r2SCAN+rVV10 predicts that imidazole adsorbed on Si0.5Ge0.5(100)-(2×1), with one H on each dimer atom (adsorbed without dissociation, 0.82/nm²) (remark: one random arrangement of the alloy) has a surface preparation energy (distortion to the adsorption geometry) of 0.01 eV, an E(adsorbate in adsorbed geometry) − E(relaxed free adsorbate) of 0.00 eV, an interaction energy between the deformed adsorbate and the deformed surface of -0.34 eV and an E_c^nl contribution to E_ads of -0.20 eV.

PBEsol ΔSCF on r2SCAN+rVV10 geometries gives a Br atom (bonded to Ti, and to 3 Ru of the surface; one of 2 alike) of intact adsorbed TiBr4 on adsorbate-free Ru (0001) facet (surface coverage 0.99 nm⁻²) (remark: its lab check passed, but had no case like this; partly dissociated, with a bond stretched by over 18%) a binding energy of the Br 3d5/2 photoemission line (zero at the Fermi level, calibrated using one measured line) of 69.69 eV.

ωB97M(2) with measured sublimation enthalpies predicts that the reaction 2 MoOF4(g) + 3 HCHO(g) → Mo(s) + MoO2F2(g) + 3 CO(g) + 6 HF(g) (remark: the same calculation in ωB97M-V missed its lab check) has a Δ_rH(298 K) of 0.64 eV.

RPBE//r2SCAN+rVV10 gives the etch step (*Si)2SiBr2 + Br2(g) → (*Si)SiBr3 + *SiBr (Br2 breaking the Si-Si back bond; once the site has reacted with 1 HBr) on Si(111) with a full layer of H, one on each top Si atom (surface unit cell of 1.15 nm²) (remark: not checked against measurements; a ligand bridges two atoms, which the equation doesn't show; other bonds change too) a reaction energy ΔE_r from the isolated reactants to the product of 0.78 eV.